{"formula": "SrHfFe4Ge4", "sg": "C2/m, No. 12", "xc": "PBEsol", "total magnetic moment per atom [μB/atom]": 0.67}
{"formula": "VTe", "sg": "Cmcm, No. 63", "xc": "HSE12s", "total magnetic moment per atom [μB/atom]": 0.00}
{"formula": "GdOH", "sg": "R-3m", "case": "on the lattice of AcOH", "xc": "HSE06", "total magnetic moment per atom [μB/atom]": 2.33}
{"formula": "CrPt4RhP", "sg": "P4/mmm, No. 123", "xc": "BEEF-vdW", "total magnetic moment per atom [μB/atom]": 0.38}